First-principles data

Compound, Symmetry, Case, Method, Remark, Result
VPdSb, F-43m, at 2.5 GPa, r2SCAN, -, density of states within about 0.2 eV of the Fermi level 0.740 states/eV per atom; mean Fermi velocity 2.156 10⁵ m/s; spin polarisation near the Fermi level 83.77 %; largest spin moment on one atom 2.208 μB
Rb2PdSe2, Immm, -, MACE-MPA-0 (machine-learned potential), -, volume 30.6 Å³ per atom
KNbO2, R3m, -, PET-OMat-S (machine-learned potential), -, bulk modulus 131 GPa
Hg3Zn3Se4Te2, Cm, at 0.5 GPa, HSE06, -, calculated band gap 0.80 eV
NbSe2, P42/mnm, at 2.5 GPa, r2SCAN, without LO-TO splitting, highest zone-center phonon 287 cm⁻¹
4H-Ge, -, "-2.4% uniaxial strain along [11-20], other dimensions held", PET-OMat-S (machine-learned potential), -, lowest optical phonon at the zone centre (negative if imaginary) 45.99 cm⁻¹
Fr2LiTl3Cl6, Amm2, -, PET-MAD-S 1.6 (machine-learned potential), -, formation energy -1.57 eV per atom
Mg2NiCu, Fm-3m, -, PBEsol, -, bulk modulus 87 GPa
W2O3, P63/mmc, -, r²SCAN+D3(BJ), -, calculated band gap 0.00 eV
K2MnCl4Br2, I4/mmm, -, HSE06, -, lattice constant a 7.101 Å; lattice constant c 10.12 Å; density 2.830 g/cm³; mean distance to the nearest neighbour 2.599 Å
Ag2HgPbTe4, I-42m, -, PBEsol, -, density of states within about 0.2 eV of the Fermi level 0.288 states/eV per atom
BaSrIr2Ge6, Amm2, -, r2SCAN, -, lowest optical phonon at the zone centre (negative if imaginary) 79.45 cm⁻¹